Within r2SCAN, SrCuPuSe4 in P21/m is found to have a site-projected magnetic moment of Cu of -0.10 Bohr magnetons and a site-projected magnetic moment of Pu of 4.58 Bohr magnetons.
Within r²SCAN+rVV10, SnCeRbSe₃ in P2₁/m is found to have a site-projected magnetic moment of Ce of 1.01 Bohr magnetons.
Within r2SCAN, Sc4CoAu3 in P4/mmm is found to have a site-projected magnetic moment of Co of 1.53 Bohr magnetons.
Within r2SCAN, MnCo4Zn2 in Cmmm is found to have a site-projected magnetic moment of Mn of 3.41 Bohr magnetons and a site-projected magnetic moment of Zn of -0.04 Bohr magnetons.
Within r2SCAN, EuMgC₂O₆ in R3̄ is found to have a site-projected magnetic moment of Eu of 6.79 Bohr magnetons.
C₁₆H₂₀CoN₁₄ in P1̄ was studied in r²SCAN+rVV10, where its site-projected magnetic moment of Co equals 2.52 Bohr magnetons.
Within r²SCAN+U, PuScAcO₆ in P3̄1c is found to have a site-projected magnetic moment of Pu of 2.12 Bohr magnetons and a site-projected magnetic moment of O of -0.08 Bohr magnetons.
Pt₄Co₅ in I4/mmm was studied in r2SCAN, where its site-projected magnetic moment of Pt equals 0.36 Bohr magnetons.
GdSeO₄Cl in C2/m was studied in r2SCAN, where its site-projected magnetic moment of Gd equals 6.88 Bohr magnetons.
Within r2SCAN, Y2Fe3CoSi4 in P-4m2 is found to have a site-projected magnetic moment of Co of 0.44 Bohr magnetons.
ZnCo₂CaGe₂ in P3̄m1 was studied in r2SCAN, where its site-projected magnetic moment of Co equals 0.74 Bohr magnetons.
TiRhIrIn in F-43m was studied in r2SCAN, where its site-projected magnetic moment of Ti equals 0.14 Bohr magnetons, its site-projected magnetic moment of Rh equals 0.46 Bohr magnetons and its site-projected magnetic moment of Ir equals 0.23 Bohr magnetons.